Calculated properties

| Compound | Theory | Remark | Result |
|---|---|---|---|
| free-standing GaTe monolayer with S at the Te site | r²SCAN+rVV10 | a lower bound, as the guest's own compounds aren't counted; not checked against measurements | formation energy when neutral (Ga-rich, with S from α-S) -1.26 eV; formation energy when neutral (Te-rich, with S from α-S) -0.55 eV |
| Zr on S's site in free-standing monolayer 2H-WS2 | rev-vdW-DF2 | not checked against measurements | formation energy when neutral (from hcp Zr and α-S) 2.79 eV |